Within r²SCAN+SOC, Cu3AuAl4 (P4/mmm) is found to have a density of states within about 0.2 eV of the Fermi energy of 0.261 states/eV per atom.
PtSrGe2Si (#107) was studied in DFT (PBEsol), where its V/N equals 19 Å³ per atom.
HgAg2GeTeS3 (#8) was studied in DFT (r2SCAN), where its V/N equals 25 Å³ per atom.
CsMgAgS2 (Cmme) was studied in DFT (r2SCAN), where its lowest Γ-point phonon frequency excluding acoustic modes (imaginary reported as negative) equals 32.19 1/cm.
AlPt2Fe2 (#12) was studied in optB88-vdW, where its density of states within about 0.2 eV of the Fermi energy equals 0.734 states/eV per atom, its spin polarisation in the vicinity of the Fermi level equals -44.35 % and its maximum atom-resolved spin moment equals 2.540 μB.
Within MACE-MPA-0 (machine-learned potential), RhFeSi2 (#123) (on the lattice of FeCoSi2) is found to have a lowest Γ-point phonon frequency excluding acoustic modes (imaginary reported as negative) of 215.5 1/cm.
CdSrOTe (#186) was studied in vdW-DF2, where its V/N equals 28 Å³ per atom.
Rh7Sn (Fm-3m) was studied in DFT (PBEsol), where its enthalpy of formation equals -0.1 eV atom⁻¹.